DFT results

With HSE06 hybrid DFT, we obtain for Al2F8KRb (Cmmm) (remark: doubtful: it includes the strain energy of another functional's geometry) an alloy formation enthalpy from the P4/mbm parent compounds KAlF4 and RbAlF4 of 1.263 meV per atom.